{"compound": "amorphous In-Ga-Zn oxide (In:Ga:Zn = 2:1:2)", "system": "O atom (bonded to 1 In and 3 Zn; 3.15 Å from the defect) at an O vacancy holding one H (charge +1; as H on metal; the missing O was bonded to 3 In and 1 Zn; nearest metals Zn at 1.8 Å, In at 2.2 Å, In at 2.4 Å, In at 2.6 Å and In at 3.2 Å)", "method": "r2SCAN", "remark": "not checked against measurements; a learned potential made the glass; without the cell's charged background, about 0.2 eV higher per unit of positive charge; with the core hole its sign may differ", "O 1s binding energy shift in the initial-state approximation, relative to the O mean in the pristine film [eV]": 0.24, "change in the atom's initial-state O 1s binding energy on introducing the defect [eV]": 0.09}
{"compound": "amorphous In-Zn mixed oxide with a molar In-to-Zn ratio of 1:3", "system": "O atom (bonded to 5 Zn; to 4 Zn without the defect; 3.79 Å from the defect) at an O vacancy holding one H (charge -1; as H on metal; the missing O was bonded to 1 In and 3 Zn; nearest metals Zn at 1.5 Å, Zn at 1.8 Å, In at 2.0 Å, Zn at 2.5 Å and Zn at 3.1 Å)", "method": "r2SCAN", "remark": "not checked against measurements; a learned potential made the glass; it may ionize in a larger cell; metals trap two of the electrons, and in HSE06 such forms are almost never as stable as charge +1; without the cell's charged background, about 0.2 eV higher per unit of positive charge; with the core hole its sign may differ", "O 1s binding energy shift in the initial-state approximation, relative to the O mean in the pristine film [eV]": -0.24, "change in the atom's initial-state O 1s binding energy on introducing the defect [eV]": -0.26}
{"compound": "a-In–Ga–Zn–O with cation ratio In:Ga:Zn = 4:2:3", "system": "O atom (bonded to 3 In and 1 Zn; 3.40 Å from the defect) at an O vacancy (charge +2; the missing O was bonded to 1 In, 1 Ga and 2 Zn; nearest metals Zn at 2.3 Å, Zn at 2.3 Å, Ga at 2.9 Å, Ga at 3.2 Å and In at 3.7 Å)", "method": "r2SCAN", "remark": "not checked against measurements; a learned potential made the glass; includes a lasting rearrangement of the glass; without the cell's charged background, about 0.2 eV higher per unit of positive charge; with the core hole its sign may differ", "O 1s binding energy shift in the initial-state approximation, relative to the O mean in the pristine film [eV]": 0.34, "change in the atom's initial-state O 1s binding energy on introducing the defect [eV]": 0.19}
{"compound": "InGaZnO4 in a low-density amorphous state at 5.53 g/cm³", "system": "O atom (bonded to 1 In, 2 Ga and 1 Zn; 3.93 Å from the defect) at interstitial H (charge +1; as a hydroxyl; nearest metals Zn at 2.6 Å, In at 2.7 Å, In at 2.8 Å, Ga at 3.2 Å and Ga at 3.2 Å)", "method": "r2SCAN", "remark": "not checked against measurements; a learned potential made the glass; includes a lasting rearrangement of the glass; without the cell's charged background, about 0.2 eV higher per unit of positive charge; with the core hole its sign may differ", "O 1s binding energy shift in the initial-state approximation, relative to the O mean in the pristine film [eV]": 0.56, "change in the atom's initial-state O 1s binding energy on introducing the defect [eV]": 0.05}
{"compound": "amorphous-phase In2O3", "system": "O atom (bonded to 4 In; 3.46 Å from the defect) at interstitial H (charge +1; as a hydroxyl; nearest metals In at 2.6 Å, In at 2.6 Å, In at 2.7 Å, In at 3.1 Å and In at 3.3 Å)", "method": "r2SCAN", "remark": "not checked against measurements; a learned potential made the glass; without the cell's charged background, about 0.2 eV higher per unit of positive charge; with the core hole its sign may differ", "O 1s binding energy shift in the initial-state approximation, relative to the O mean in the pristine film [eV]": -0.38, "change in the atom's initial-state O 1s binding energy on introducing the defect [eV]": -0.26}
{"compound": "a-In–Ga–Zn–O with cation ratio In:Ga:Zn = 1:3:6", "system": "O atom (bonded to 1 Ga and 2 Zn; 3.04 Å from the defect) at interstitial H (charge +1; as a hydroxyl; nearest metals Zn at 2.5 Å, Zn at 2.5 Å, In at 2.7 Å, Ga at 2.9 Å and Zn at 3.0 Å)", "method": "r2SCAN", "remark": "not checked against measurements; a learned potential made the glass; the structure isn't a minimum in HSE06; without the cell's charged background, about 0.2 eV higher per unit of positive charge; with the core hole its sign may differ", "O 1s binding energy shift in the initial-state approximation, relative to the O mean in the pristine film [eV]": -0.03, "change in the atom's initial-state O 1s binding energy on introducing the defect [eV]": 0.13}
{"compound": "amorphous-phase Ga2O3", "system": "O atom (bonded to 3 Ga; 3.81 Å from the defect) at an O vacancy (charge +2; the missing O was bonded to 3 Ga; nearest metals Ga at 1.9 Å, Ga at 2.1 Å, Ga at 2.3 Å, Ga at 3.0 Å and Ga at 3.1 Å)", "method": "r2SCAN", "remark": "not checked against measurements; a learned potential made the glass; includes a lasting rearrangement of the glass; without the cell's charged background, about 0.2 eV higher per unit of positive charge; with the core hole its sign may differ", "O 1s binding energy shift in the initial-state approximation, relative to the O mean in the pristine film [eV]": 0.15, "change in the atom's initial-state O 1s binding energy on introducing the defect [eV]": 0.21}
{"compound": "amorphous In-Ga mixed oxide with a molar In-to-Ga ratio of 3:1", "system": "O atom (bonded to 2 In and 1 Ga; 3.10 Å from the defect) at an O vacancy holding one H (charge +1; as H on metal; the missing O was bonded to 1 In and 2 Ga; nearest metals Ga at 1.7 Å, In at 2.2 Å, Ga at 2.4 Å, Ga at 2.7 Å and Ga at 3.5 Å)", "method": "r2SCAN", "remark": "not checked against measurements; a learned potential made the glass; without the cell's charged background, about 0.2 eV higher per unit of positive charge; with the core hole its sign may differ", "O 1s binding energy shift in the initial-state approximation, relative to the O mean in the pristine film [eV]": -0.31, "change in the atom's initial-state O 1s binding energy on introducing the defect [eV]": -0.04}
{"compound": "a-In–Ga–Zn–O with cation ratio In:Ga:Zn = 2:2:1", "system": "O atom (bonded to 2 In and 1 Ga; 3.71 Å from the defect) at interstitial H (charge +1; as a hydroxyl; nearest metals Ga at 2.4 Å, In at 2.5 Å, Ga at 2.5 Å, Zn at 2.6 Å and Ga at 2.9 Å)", "method": "r2SCAN", "remark": "not checked against measurements; a learned potential made the glass; without the cell's charged background, about 0.2 eV higher per unit of positive charge; with the core hole its sign may differ", "O 1s binding energy shift in the initial-state approximation, relative to the O mean in the pristine film [eV]": -0.66, "change in the atom's initial-state O 1s binding energy on introducing the defect [eV]": 0.13}
{"compound": "a-In–Ga–Zn–O with cation ratio In:Ga:Zn = 1:1:2", "system": "O atom (bonded to 1 In, 1 Ga and 1 Zn; to 1 In, 1 Ga and 2 Zn without the defect; 1.81 Å from the defect) at an O vacancy holding two H (charge +2; as one H on metal and a hydroxyl; the missing O was bonded to 1 In, 1 Ga and 2 Zn; nearest metals In at 2.0 Å, Zn at 2.2 Å, Zn at 2.4 Å, Ga at 2.6 Å and Zn at 3.5 Å)", "method": "r2SCAN", "remark": "not checked against measurements; a learned potential made the glass; includes a lasting rearrangement of the glass; without the cell's charged background, about 0.2 eV higher per unit of positive charge; with the core hole its sign may differ", "O 1s binding energy shift in the initial-state approximation, relative to the O mean in the pristine film [eV]": 0.16, "change in the atom's initial-state O 1s binding energy on introducing the defect [eV]": 0.03}
{"compound": "amorphous In-Zn mixed oxide with a molar In-to-Zn ratio of 1:1", "system": "O atom (bonded to 2 In and 1 Zn; 3.42 Å from the defect) at interstitial H (charge +1; as a hydroxyl; nearest metals Zn at 2.5 Å, Zn at 2.6 Å, Zn at 2.6 Å, Zn at 2.7 Å and Zn at 2.7 Å)", "method": "r2SCAN", "remark": "not checked against measurements; a learned potential made the glass; the structure isn't a minimum in HSE06; includes a lasting rearrangement of the glass; without the cell's charged background, about 0.2 eV higher per unit of positive charge; with the core hole its sign may differ", "O 1s binding energy shift in the initial-state approximation, relative to the O mean in the pristine film [eV]": -0.36, "change in the atom's initial-state O 1s binding energy on introducing the defect [eV]": 0.04}
{"compound": "amorphous Ga-Zn oxide (Ga:Zn = 1:5)", "system": "O atom (neighbours Ga at 1.84 Å (which has 4 O), Zn at 1.84 Å (3 O), Zn at 1.90 Å (4 O); 3.41 Å from the defect) at an O vacancy holding one H (charge +1; as H on metal; the missing O was bonded to 4 Zn; nearest metals Zn at 1.7 Å, Zn at 2.1 Å, Zn at 2.8 Å, Zn at 3.2 Å and Zn at 3.6 Å)", "method": "r2SCAN", "remark": "not checked against measurements; a learned potential made the glass; includes a lasting rearrangement of the glass; without the cell's charged background, about 0.2 eV higher per unit of positive charge; with the core hole its sign may differ", "O 1s binding energy shift in the initial-state approximation, relative to the O mean in the pristine film [eV]": 0.42, "change in the atom's initial-state O 1s binding energy on introducing the defect [eV]": 0.53}
{"compound": "a-In–Ga–Zn–O with cation ratio In:Ga:Zn = 5:1:6", "system": "O atom (bonded to 4 In; to 3 In and 1 Ga without the defect; 3.74 Å from the defect) at an O vacancy holding one H (charge -1; as H on metal; the missing O was bonded to 1 In, 1 Ga and 2 Zn; nearest metals Zn at 2.0 Å, In at 2.1 Å, Zn at 2.3 Å, Ga at 2.4 Å and Zn at 2.9 Å)", "method": "r2SCAN", "remark": "not checked against measurements; a learned potential made the glass; it may ionize in a larger cell; metals trap two of the electrons, and in HSE06 such forms are almost never as stable as charge +1; without the cell's charged background, about 0.2 eV higher per unit of positive charge; with the core hole its sign may differ", "O 1s binding energy shift in the initial-state approximation, relative to the O mean in the pristine film [eV]": -0.43, "change in the atom's initial-state O 1s binding energy on introducing the defect [eV]": -0.52}
{"compound": "amorphous In-Ga-Zn oxide (In:Ga:Zn = 3:1:2)", "system": "O atom (bonded to 3 In and 1 Zn; 3.77 Å from the defect) at an O vacancy (charge +2; the missing O was bonded to 4 In; nearest metals In at 2.0 Å, In at 2.3 Å, In at 2.4 Å, In at 2.4 Å and Ga at 3.3 Å)", "method": "r2SCAN", "remark": "not checked against measurements; a learned potential made the glass; includes a lasting rearrangement of the glass; without the cell's charged background, about 0.2 eV higher per unit of positive charge; with the core hole its sign may differ", "O 1s binding energy shift in the initial-state approximation, relative to the O mean in the pristine film [eV]": -0.02, "change in the atom's initial-state O 1s binding energy on introducing the defect [eV]": -0.04}
{"compound": "amorphous In-Zn mixed oxide with a molar In-to-Zn ratio of 5:1", "system": "O atom (bonded to 4 In; 3.30 Å from the defect) at interstitial H (charge -1; as a hydroxyl; nearest metals In at 2.7 Å, In at 2.8 Å, In at 2.8 Å, In at 2.8 Å and In at 2.9 Å)", "method": "r2SCAN", "remark": "not checked against measurements; a learned potential made the glass; metals trap two of the electrons, and in HSE06 such forms are almost never as stable as charge +1; includes a lasting rearrangement of the glass; without the cell's charged background, about 0.2 eV higher per unit of positive charge; with the core hole its sign may differ", "O 1s binding energy shift in the initial-state approximation, relative to the O mean in the pristine film [eV]": 0.62, "change in the atom's initial-state O 1s binding energy on introducing the defect [eV]": 0.12}
{"compound": "a-In–Ga–Zn–O with cation ratio In:Ga:Zn = 3:2:1", "system": "O atom (bonded to 3 In and 1 Ga; 2.65 Å from the defect) at interstitial H (charge -1; as H on metal; nearest metals In at 1.9 Å, In at 2.0 Å, Ga at 2.8 Å, Ga at 3.0 Å and In at 3.5 Å)", "method": "r2SCAN", "remark": "not checked against measurements; a learned potential made the glass; the structure isn't a minimum in HSE06; usually not the lowest form at this charge; without the cell's charged background, about 0.2 eV higher per unit of positive charge; with the core hole its sign may differ", "O 1s binding energy shift in the initial-state approximation, relative to the O mean in the pristine film [eV]": -0.20, "change in the atom's initial-state O 1s binding energy on introducing the defect [eV]": -0.05}